At the DFT (LDA) level, the Co-Zn-Ga compound Co9ZnGa2 (P4/mmm, #123) shows a density of states within about 0.4 eV of the Fermi energy of 1.505 states/eV per atom, a spin polarization near the Fermi level of -66.30 % and a largest local spin magnetic moment μ_spin of 1.499 μB.
At the DFT-PBEsol level, ω-WB2 shows a density of states within about 0.4 eV of the Fermi energy of 0.269 states/eV per atom, a Voigt–Reuss–Hill shear modulus of 232.1 GPa, a Hill-averaged Young's modulus of 566.5 GPa, a C11 of 609.5 GPa, a C12 of 160.9 GPa and a C13 of 200.1 GPa.